Computed values

We ran HSE12s on HgZnPb2Bi4 in I-4 (on the lattice of HgZnSn2Bi4) and found that its D(E) averaged from about 0.2 eV below to about 0.2 eV above E_F is 0.120 states/eV per atom.
When rhombohedral TiHfC2 in R-3m (on the lattice of TiVC2) is calculated with hybrid DFT (HSE06), the D(E) averaged from about 0.2 eV below to about 0.2 eV above E_F is 0.099 states/eV per atom.
When tetragonal Sc2Si in P4/nmm is calculated with r2SCAN+SOC, the D(E) averaged from about 0.2 eV below to about 0.2 eV above E_F is 0.637 states/eV per atom.
When hexagonal Mo2P3 in P-6m2 (+2.25% biaxial strain in the (0001) plane, other dimensions held) is calculated with HISS, the D(E) averaged from about 0.2 eV below to about 0.2 eV above E_F is 0.133 states/eV per atom, the strain energy E_s is 18.64 meV/atom and the average in-plane stress (tensile positive) is 8.429 GPa.